With vdW-DF3-opt1, we obtain for ZrGaAl$_2$ in I4/mmm, No. 139 (at a pressure of 5 GPa) a volume per atom of 16.6 Å3/atom.